Calculated properties

We ran LAK on r²SCAN geometries on an O atom (bonded to 2 Ga and 1 Zn at 1.86 to 1.94 Å) in amorphous InGaZnO4 of low density (4.75 g/cm³) (defect-free, quenched sample 7) (remark: such values missed their lab check; a learned potential made the glass) and found that its ¹⁷O C_Q is 5.39 MHz.